First-principles data

Calculations on monoclinic SrTeV$_2$O$_8$ in C2/m with SCAN0 yield a computed energy gap of 3.40 eV.

With PBEsol+DMFT, we obtain for Mn substituting for Cr in HfCrN in P4/nmm (1 in 8) a maximum long-time d-shell magnetic moment in the paramagnetic phase of 0.725 Bohr magnetons and a largest instantaneous d-shell moment m$_{inst}$ of 2.221 Bohr magnetons.